First-principles data

crystal & symmetry & functional & result \\
\hline
InCrZrS3 & Cmcm & r²SCAN & worst-axis resistivity scaling figure of merit ρ_0 × λ 174 ×10⁻¹⁶ Ω m² \\
monoclinic MgNi₃P₂ & C2/m, no. 12 & r²SCAN & bulk modulus B_0 159 GPa \\